Calculated properties

Compound, System, Method, Surface energy [J/m²]
orthorhombic SrCuO₂, "(100) slab, thickness t = 7.2 Å", r²SCAN+D3(BJ)-ATM, 1.16